First-principles data

At the transition-state theory on r²SCAN+rVV10 level, the reaction O-H* + HfCp(OMe)3 → O-Hf(C5H5)(OMe)2* + MeOH (HfCp(OMe)3 = (cyclopentadienyl)trimethoxohafnium) at a full inhibitor layer of butanethiol (bound by BuSH + OH* → C4H9S* + H2O; 3.3 per nm²) on amorphous HfO2 with 6.7 OH per nm² (1.19 nm² cell, gas at 10 Pa) (remark: not checked against measurements; a surface atom is drawn up, over an unknown barrier; an unconfirmed saddle; one patch of a glass that a learned potential made; with estimated vibrations) shows a log10 of the net rate per site in s⁻¹, ignoring competing reactions (150 °C) of -11.5, a log10 of the net rate per site in s⁻¹, ignoring competing reactions (250 °C) of -10.1 and a log10 of the net rate per site in s⁻¹, ignoring competing reactions (350 °C) of -9.5.
At the transition-state theory on rev-vdW-DF2//r²SCAN+rVV10 level, tetrakis(dimethylamido)hafnium adsorbed on a full inhibitor layer of pinacolborane (bound by HBpin → BC6H12O2* + ½ H2; 2.7 per nm²) on bare W(110) (1.48 nm² cell, gas at 10 Pa) (remark: not checked against measurements; with estimated vibrations) shows a log10 of the equilibrium fractional coverage by the intact molecule, ignoring reactions (250 °C) of -9.7.
At the transition-state theory on optB88-vdW//r²SCAN+rVV10 level, the reaction Ru(acac)3 → C15H20O6Ru* + H* (by C-H scission; Ru(acac)3 = tris(acetylacetonato)ruthenium) at a full inhibitor layer of acetic acid (bound by AcOH → C2H3O2* + ½ H2; 7.6 per nm²) on bare Ru(0001) (1.57 nm² cell, gas at 10 Pa) (remark: not checked against measurements; a higher saddle may lie on the way; a product has no bond to the surface, and might desorb; assumes that the H is carried off; the inhibitors move aside, over an unknown barrier; with estimated vibrations) shows a log10 of the net rate per site in s⁻¹, ignoring competing reactions (150 °C) of -28.0, a log10 of the net rate per site in s⁻¹, ignoring competing reactions (250 °C) of -24.0 and a log10 of the net rate per site in s⁻¹, ignoring competing reactions (350 °C) of -21.2.
At the transition-state theory on ωB97M-V//r²SCAN+rVV10 level, the reaction F* + Hf(MeCp)2Me(OMe) → OMe* + Hf(MeCp)2MeF (Hf(MeCp)2Me(OMe) = methoxo(methyl)bis(methylcyclopentadienyl)hafnium) on SiO2 (amorphous, 4.1 surface F per nm²) (lateral cell area 1.45 nm², under 10 Pa of gas) (remark: r2SCAN+rVV10 missed its lab check on sticking probabilities; a higher saddle may lie on the way; an unconfirmed saddle; from a constrained structure, not a true saddle; one patch of a glass that a learned potential made; the slab has a lower form) shows a log10 of the reverse rate constant in s⁻¹ (250 °C) of 4.2 and a log10 of the reaction probability per collision (250 °C) of -6.2.
At the transition-state theory on r²SCAN+rVV10 level, the reaction Ru(acac)2(CO)2 → C12H13O6Ru* + H* (by C-H scission, with the H going to the surface's N; Ru(acac)2(CO)2 = bis(acetylacetonato)dicarbonylruthenium) at a full inhibitor layer of aniline (bound by aniline → C6H6N* + ½ H2; 4.5 per nm²) on pristine TiN(100) (lateral cell area 1.78 nm², under 10 Pa of gas) (remark: not checked against measurements; from a constrained structure, not a true saddle; the final products' energy is unknown; with estimated vibrations) shows a log10 of the net rate per site in s⁻¹, ignoring competing reactions (150 °C) of -45.7, a log10 of the net rate per site in s⁻¹, ignoring competing reactions (250 °C) of -38.0 and a log10 of the net rate per site in s⁻¹, ignoring competing reactions (350 °C) of -32.7.
According to optB88-vdW//r²SCAN+rVV10, the reaction Ru(tmm)(CO)3 → Ru(tmm)(CO)2* + CO* (Ru(tmm)(CO)3 = tricarbonyl(trimethylenemethane)ruthenium) at a full inhibitor layer of 1-hexene (bound by BuCHCH2 → C6H11* + ½ H2; 2.7 per nm²), less one molecule per cell, on pristine Cu(111) (1.48 nm² of surface per supercell) (remark: not checked against measurements; the inhibitors move aside, over an unknown barrier) has a reaction energy (from the separated reactants to the adsorbed products) of -1.23 eV.